Simulation summary

Formula  System  Theory  Work function φ [eV]
magnesium oxide  (110) surface slab, roughly 7 Å in thickness, outermost Mg sites occupied by Ni  DFT (PBEsol)  5.59